DFT results

| formula | system | functional | remark | result |
|---|---|---|---|---|
| borophosphosilicate glass with three B and two P to 14 Si (modelled as Si28B6P4O75) | reaction B-O + HF → B-F + H-O of one molecule with one B-O bond, at one 1.35 Å bond picked for a low product, with the attacked B bonded to 3 O, and the leaving O to 1 B and 1 Si at an angle of 134° to the bond, with the molecule beside it, before it reacts | r²SCAN+rVV10 | the glass is a bond-switching model | net atomic charge on the attacked B (Bader) 2.44 e; net atomic charge of the leaving O from Bader analysis -1.61 e; Bader charge on the F atom of the molecule -0.79 e; Bader charge on the transferred H atom 0.75 e |
| boron-doped amorphous silica (4 B per 15 Si, Si30B8O72 supercell) | reaction B-O + H2O → B-OH + H-O of one molecule with one B-O bond, at one 1.37 Å bond picked for a low product, with the attacked B bonded to 3 O, and the leaving O to 2 B at an angle of 130° to the bond, at the transition state | r²SCAN+rVV10 | the glass is a bond-switching model | net atomic charge on the attacked B (Bader) 2.44 e; net atomic charge of the leaving O from Bader analysis -1.54 e; Bader charge on the O atom of the molecule -1.34 e; Bader charge on the transferred H atom 0.65 e |
| amorphous SiBCN (hydrogen content 8 at.%, cell composition Si28B24N54C8H10) | reaction B-N + NH3 → B-NH2 + H-N of one molecule with one B-N bond, at one 1.45 Å bond picked as typical, with the attacked B bonded to 2 N and 1 C, and the leaving N to 1 B and 2 Si at angles of 104° and 116° to the bond, at the transition state | r²SCAN+rVV10 | the glass is a bond-switching model; the attacked bond doesn't fully break | net atomic charge on the attacked B (Bader) 2.02 e; net atomic charge of the leaving N from Bader analysis -2.14 e; Bader charge on the N atom of the molecule -1.48 e; Bader charge on the transferred H atom 0.50 e |